| Compound | Space group | System | Theory | Result | experiment |
|---|---|---|---|---|---|
| ordered FeGa0.6Al0.4 | C2/m, monoclinic | - | MACE-MPA-0 (machine-learned potential) | compression modulus 124 GPa | - |
| tetragonal barium titanate | P4mm, tetragonal | under biaxial strain of -2.4% in the (001) plane | PBE | relative change in the (001) interplanar spacing 6.167 % | - |
| ordered Mg0.6Zn0.4O | R-3m, rhombohedral | - | PBE | compression modulus 155 GPa | - |
| InSe | - | sheet | LDA | theoretical lowest direct band-gap energy E_dir 1.734 eV | - |
| TiHfPb2O6 | P4/mmm, tetragonal | at a pressure of 10 GPa | MACE-MPA-0 (machine-learned potential) | mean atomic volume 13 Å³ per atom | - |
| Ni2CoCu | F-43m, cubic | - | LDA | magnetic moment per atom 0.6 Bohr magnetons per atom | - |
| CuBiTeO | P4/nmm, tetragonal | - | LDA | theoretical band gap 0.0 eV | band gap = 0.4 eV (approximate value) |
| Zr2HfGeO8 | Amm2, orthorhombic | - | MACE-MPA-0 (machine-learned potential) | E_f -3.0 eV per atom | - |